DFT results

[r2SCAN on HSE06 geometries] 4H-silicon carbide in P63mc, #186, complex of a sulfur atom occupying a carbon lattice site and a vanadium atom occupying a silicon lattice site, 4H polytype, charge 0, spin 3/2, on the quasi-cubic site of C and the quasi-cubic site of Si, about Cs symmetry, nucleus: Si with 4 C at 1.83 to 1.93 Å, 2.71 Å from the atom with the most spin, mean of 2 alike (remark: the isotropic part lacks core polarization): isotropic ²⁹Si hyperfine coupling a = -8.96 MHz, axial ²⁹Si hyperfine coupling b (A∥ = a + 2b) = -0.41 MHz